Calculated properties

Compound & Space group & Case & experimental value & Theory & Remark & Static dielectric constant \\
\hline
ZrS$_{2}$ & Pca2$_{1}$ & - & ZrS2 (CdI2 type, P-3m1): static permittivity = 34.5 (in the basal plane, 298 K, from oscillator fit to reflectance, infrared reflectance) & DFT-PBEsol & doubtful & 25 \\
Sr2AsBr & R-3m & - & - & DFT-PBEsol & - & 13 \\
Al3PAs2 & I-4m2 & - & - & DFT-PBEsol & - & 11 \\
KYbSe$_{2}$ & P6$_{3}$/mmc & - & - & DFT-PBEsol & - & 12 \\
AgReO$_{4}$ & I4$_{1}$cd & - & - & r²SCAN+D3(BJ) & - & 6 \\
Sc2GaAlN4 & I-4 & +1.5% uniaxial strain along [110] & - & DFT (r2SCAN) & - & 11 \\
NaInS$_{2}$ & R$\bar{3}$m & - & - & DFT-PBEsol & - & 15 \\
Cs$_{2}$UO$_{4}$ & I4/mmm & biaxially strained by +2.25% in the (001) plane & - & DFT (r2SCAN) & - & 15 \\
Fr$_{2}$PdH$_{4}$ & I4/mmm & - & - & DFT-PBEsol & - & 7 \\
CsSiN & P4/nmm & - & - & DFT-PBEsol & - & 7 \\
MgZnS$_{2}$ & P$\bar{4}$m2 & under biaxial strain of +1.5% in the (001) plane, other dimensions fixed & - & DFT-PBEsol & - & 8 \\
NaHSe & P21/m & - & - & DFT-PBEsol & - & 9 \\